formula	space group	case	method	V/N [Å^3/atom]
Ge4TeSe3	R3m	P = 2 GPa	PET-OMAD-S (machine-learned potential)	22.5
In2Al5BN8	P3m1	P = 1.5 GPa	PET-MAD-S 1.6 (machine-learned potential)	11.0